Calculated properties

crystal & symmetry & system & method & result \\
\hline
ScTa2Ga4 & I4/mmm & - & r2SCAN+D3(BJ)-ATM & formation enthalpy -0.44 eV per atom \\
Be2Cd3SSe4 & I-4m2 & +3% biaxial strain in the (001) plane, other dimensions held & PET-OMat-S+D3(BJ) (machine-learned potential) & energy difference ΔE with respect to the unstrained lattice 15.06 meV/atom; mean in-plane stress σ$_{∥}$ (positive = tensile) 3.351 GPa \\